First-principles data

At the r2SCAN on HSE06 geometries level, the Zn_Si–Zn_Si complex in Si (charge +1, spin 1/2, about C2h symmetry, nucleus: Si with 4 Si at 2.33 to 2.36 Å, 3.81 Å from the atom with the most spin, mean of 4 alike) (remark: probably depends on the cell's size; sensitive to the k-mesh; the isotropic part lacks core polarization) shows an isotropic HFCC of ²⁹Si of -1.19 MHz and an A_dip(²⁹Si) (A∥ = A_iso + 2A_dip) of -1.83 MHz.